DFT results

AlCa₂NbO₆ (space group #87); DFT-HSE06; average electron effective mass 1.22 m_e
InN₂Ti₄Zn (space group #187), -1% uniaxial deformation along [11̄00]; DFT-r2SCAN; a-axis lattice constant 3.021 angstrom; unit cell dimension c 13.67 angstrom; volumetric mass density 6.112 g/cc; average nearest-neighbor distance ⟨d_NN⟩ 2.274 angstrom; minimum first-shell distance around N 2.067 angstrom; largest N–ligand distance in the first coordination shell 2.086 angstrom
FeNiPt₂ (space group #123), -0.75% uniaxial deformation along [001]; DFT-PBEsol; lowest q = 0 optical phonon frequency ν_opt (minus sign if imaginary) 106.2 cm-1
Rb2AuBr (space group R-3m); SevenNet-0+D3(BJ) (machine-learned potential) (remark: doubtful: it relaxed to a cell whose proportions differ from the given one's by over 8%); polycrystalline shear modulus in the Voigt-Reuss-Hill approximation 7.36 GPa; Hill-averaged Young's modulus 18.85 GPa; C11 21.13 GPa; C12 8.27 GPa; C13 11.63 GPa; C33 25.43 GPa